Computed values

1. B3 MgO: an optimally tuned hybrid (PBE-based) calculated optimally tuned hybrid-functional separation between the lowest direct gap and the fundamental gap 0.00 eV, tuned short-range exact-exchange mixing parameter 34.7 %, spatial spread of the Wannier orbital on which the hybrid functional is tuned 0.91 Å²
2. Pd2Cu13 (P-1), (221) surface: r2SCAN surface energy per unit area 1.54 J/m2
3. rhombohedral Al₂Co₁₅Pr₂ (101̄1) (R3̄m): r2SCAN E_vac − EF 3.54 eV
4. orthorhombic Mo₄W₄V (Fmmm): r2SCAN shear modulus 137 GPa, elastic modulus 354 GPa
5. rhombohedral LiGe₃AsTe₅ (R3m): HSE06 calculated E_gap 0.87 eV
6. zeta-Fe2N-type V₂C, Cᵢ: r2SCAN binding energy Eb of one inserted C atom 0.60 eV, lattice volume expansion due to a single carbon interstitial 4.2 Å^3, M_tot(host cell + one C atom) − M_tot(host cell) 0.00 μ_B
7. ZnInAsSe (Pmn21), (010) surface: r²SCAN+rVV10 E_vac − E_VBM (semilocal DFT) 5.20 eV, electron affinity Eea calculated with a semilocal XC functional 4.53 eV
8. orthorhombic Ga₅As₃Te₃ (Pmm2): derived from HSE06, and from the study of doping limits (r²SCAN, against HSE06's band edges) energy difference between the n-type and p-type doping limits 1.03 eV
9. tetragonal Pt₄Ta (I4/m): r²SCAN+rVV10 mean atomic volume 15.4 Å^3/atom
10. tetragonal Co₄Fe₃ (I4/mmm): r2SCAN largest local moment 3.06 μ_B, magnetisation μ0M 2.36 T, absolute value of the spin polarization at EF 25 %, E(lowest non-FM order) − E(FM) 93 meV per magnetic atom
11. trigonal MnLaSbO₆ (P312): HSE06 calculated min. direct gap 4.48 eV, mass per unit volume 5.79 g/cm^3, formation energy ΔEcp relative to the most competing phases -43 meV atom⁻¹
12. orthorhombic CoBaN (Pnma): r2SCAN total magnetic moment per atom 0.00 Bohr magnetons per atom
13. monoclinic TaLi₅O₅ (C2/m), Rh_Ta: the study of a defect (r²SCAN, along one configuration coordinate) defect emission linewidth (FWHM) at room temperature 0.70 eV, Huang-Rhys factor of the defect 12.5
14. alpha-AlO₂H: the study of doping limits (r²SCAN+rVV10, against HSE06's band edges) CBM energy minus n-type Fermi-level pinning energy 3.56 eV, VBM-referenced Fermi energy at the hole-doping limit 0.98 eV
15. monoclinic Mo₂MgLa₄O₁₂ (C2/m), neutral V_Mo: r²SCAN+U vacancy-induced change in total magnetic moment 0.00 μ_B
16. monoclinic In₄Sb₂Se₉ (P2₁/m): r²SCAN+rVV10 shear modulus 15 GPa, elastic modulus 39 GPa
17. monoclinic SbTeSe₄ (P2/m), elements: metals: r²SCAN+D4 minimum swap energy ΔE_swap over pairs of unlike atoms 0.01 eV
18. tetragonal Ir₅Mg₂B₂As (110) (P4/mbm), terminated at a different atomic plane: r2SCAN surface energy per unit area 1.51 J/m2
19. B2 PtSc (211): r2SCAN surface energy per unit area 1.40 J/m2
20. cubic AlRh₂Sc (Fm3̄m): r2SCAN total magnetic moment per atom 0.00 Bohr magnetons per atom
21. tetragonal AlPdSc₂ (103) (P4/mmm): r2SCAN E_vac − EF 3.60 eV
22. beta-MoMgO₄, Naᵢ: the study of a defect (r²SCAN, against HSE06's band edges, with one trapped carrier's self-interaction removed) formation energy of the defect with the Fermi level at mid-gap, under growth conditions that favour it 0.21 eV, formation energy of the interstitial with the Fermi level at midgap, referenced to the pure element -2.02 eV
23. tetragonal Ir₄Fe₃ (I4/mmm), single tin impurity atom: r2SCAN enthalpy of dissolution per Sn atom -0.18 eV, ΔH_sol(Sn) at saturation 0.29 eV, volume change per Sn solute atom 7.3 Å^3
24. clinopyroxene ZnSiO3 (C2/c): r²SCAN+U, scaled to measurement Mn²⁺ emission energy (r2SCAN+U) 1.83 eV